Calculated properties

K4RuN6O12 (R-3), neutral N vacancy, 46-atom cell by r²SCAN -> average outward movement of the atoms coordinating the defect site -0.577 Å, largest displacement magnitude among host-lattice atoms 1.133 Å
trigonal HfZrPtTe6 (P3m1), neutral Zr-site vacancy, calculated in a cell of 36 atoms by r²SCAN+D3(BJ) -> average outward movement of the atoms coordinating the defect site -0.051 Å, largest displacement magnitude among host-lattice atoms 0.273 Å
orthorhombic BaCaZnSe3 (Cmcm), neutral Ba-site vacancy, calculated in a cell of 36 atoms by r²SCAN -> average outward movement of the atoms coordinating the defect site 0.064 Å, largest displacement magnitude among host-lattice atoms 0.147 Å
monoclinic Zn3GeTe2F6 (C2), neutral F-site vacancy (site 3 of 3), calculated in a cell of 36 atoms by HSE06 -> average outward movement of the atoms coordinating the defect site -0.017 Å, largest displacement magnitude among host-lattice atoms 0.121 Å
trigonal Fr3TeSe (P3), neutral Te-site vacancy (site 2 of 2), calculated in a cell of 30 atoms by r²SCAN -> average outward movement of the atoms coordinating the defect site 0.121 Å, largest displacement magnitude among host-lattice atoms 0.178 Å
orthorhombic Mg2Al4Si5O18 (Cccm), neutral antisite Al on the Mg sublattice, calculated in a cell of 58 atoms by r²SCAN -> average outward movement of the atoms coordinating the defect site -0.142 Å, largest displacement magnitude among host-lattice atoms 0.167 Å
tetragonal Ta4WCr (P4/mmm), neutral antisite W on the Cr sublattice, calculated in a cell of 24 atoms by r²SCAN -> average outward movement of the atoms coordinating the defect site 0.035 Å, largest displacement magnitude among host-lattice atoms 0.035 Å
SnSi11 (C222), neutral Sn-on-Si antisite (site 2 of 5), 48-atom cell by r²SCAN -> average outward movement of the atoms coordinating the defect site 0.173 Å, largest displacement magnitude among host-lattice atoms 0.178 Å
Ba3Ti2MnO9 (P-3m1), neutral Ti-on-Ba antisite (site 1 of 2), 45-atom cell by r²SCAN (remark: doubtful: the cell's symmetry or starting geometry may have kept it from a lower structure) -> average outward movement of the atoms coordinating the defect site -0.078 Å, largest displacement magnitude among host-lattice atoms 0.106 Å
tetragonal ordered Cs1.5K0.5S (P-4m2), neutral antisite Cs on the K sublattice, calculated in a cell of 24 atoms by r²SCAN -> average outward movement of the atoms coordinating the defect site 0.087 Å, largest displacement magnitude among host-lattice atoms 0.088 Å
trigonal Ba3ScNb2O9 (P-3m1), neutral Nb-site vacancy, calculated in a cell of 30 atoms by PBEsol -> average outward movement of the atoms coordinating the defect site 0.158 Å, largest displacement magnitude among host-lattice atoms 0.253 Å
orthorhombic Zr3WN6 (Cmc21), neutral W-site vacancy, calculated in a cell of 40 atoms by PBEsol -> average outward movement of the atoms coordinating the defect site -0.450 Å, largest displacement magnitude among host-lattice atoms 1.807 Å